r2SCAN meta-GGA predicts that the (110) surface of AuGeP2 (I-42d) (3.9 Å film) has a workfunction of 5.2 eV.
DFT-LDA gives the (11-20) surface of Ag2GaAl4 (R-3m) (6.0 Å film) a workfunction of 4.5 eV.
r2SCAN meta-GGA gives a (100) slab of tetragonal Pt$_2$Co (I4/mmm, tetragonal) (6.7 Å film) a workfunction of 4.8 eV.
GGA-PBEsol gives a (10-10) slab of hexagonal TiPo (P6$_3$/mmc, hexagonal) (9.7 Å film) a workfunction of 3.8 eV.
r2SCAN meta-GGA gives a (010) slab of monoclinic Bi$_2$Rh (P2$_1$/c, monoclinic) (3.4 Å film) a workfunction of 4.4 eV.
GGA-PBEsol predicts that the (10-10) surface of Y2Ni3Cu (P63/mmc) (4.4 Å film) has a workfunction of 3.3 eV.
GAM gives a (110) slab of tetragonal GaBa$_5$ (P4/mmm, tetragonal) (11.7 Å film) a workfunction of 2.4 eV.
MVS gives a (100) slab of monoclinic InAu$_4$Pd (C2/m, monoclinic) (8.7 Å film) a workfunction of 4.7 eV.
r2SCAN meta-GGA predicts that a (001) slab of orthorhombic RuY$_3$Ba (Pmma, orthorhombic) (13.3 Å film) has a workfunction of 2.7 eV.
r2SCAN meta-GGA predicts that a (101) slab of tetragonal PdIr$_4$Nb$_5$ (P4/mmm, tetragonal) (5.6 Å film) has a workfunction of 4.2 eV.
GGA-PBEsol predicts that the (10-11) surface of RhPt2Sn4 (R-3m) (3.6 Å film) (remark: doubtful: the k-mesh, or the interpolation on it, may be too coarse) has a workfunction of 4.4 eV.
r2SCAN meta-GGA predicts that the (100) surface of PtPd3P (C2/m) (10.9 Å film) has a workfunction of 4.7 eV.
TM predicts that a (0001) slab of trigonal RhIr$_2$ (P-3m1, trigonal) (13.2 Å film) has a workfunction of 5.5 eV.
GGA-PBEsol predicts that a (001) slab of monoclinic VAgSrTe$_3$ (P2$_1$/m, monoclinic) (9.4 Å film) has a workfunction of 4.7 eV.
GGA-PBEsol gives a (10-10) slab of hexagonal AlTaZrC (P6$_3$mc, hexagonal) (13.7 Å film) a workfunction of 3.9 eV.
HSE06 hybrid DFT gives a (100) slab of tetragonal Bi$_2$CoLa$_4$ (I4/mmm, tetragonal) (5.0 Å film) a workfunction of 2.8 eV.
r2SCAN+SOC predicts that a (110) slab of tetragonal Ru$_2$MoHf$_3$ (P4/mmm, tetragonal) (11.4 Å film) has a workfunction of 4.3 eV.
GGA-PBEsol gives a (010) slab of orthorhombic InAuMgCa (Cmc2$_1$, orthorhombic) (10.4 Å film) a workfunction of 2.9 eV.
GGA-PBEsol gives a (110) slab of cubic Te (tellurium) (Pm-3m, cubic) (11.1 Å film) a workfunction of 4.7 eV. As measured, Te (P3121) has a work function of 4.72 eV.
GGA-PBEsol gives a (110) slab of tetragonal RhTa$_8$ (I4/mmm, tetragonal) (13.6 Å film) a workfunction of 4.9 eV.
GGA-PBEsol gives a (100) slab of tetragonal Ni$_2$SrP$_2$ (I4/mmm, tetragonal) (7.8 Å film) a workfunction of 3.8 eV.
r2SCAN+rVV10 gives a (001) slab of monoclinic Sn$_3$AsTe$_2$ (C2/m, monoclinic) (19.7 Å film) a workfunction of 4.7 eV.
DFT-LDA predicts that a (110) slab of tetragonal ZrScN$_2$ (P4/mmm, tetragonal) (4.5 Å film) has a workfunction of 2.5 eV.
DFT-LDA gives a (100) slab of tetragonal RuNiBaGe$_2$ (I-4m2, tetragonal) (6.1 Å film) (remark: doubtful) a workfunction of 3.2 eV.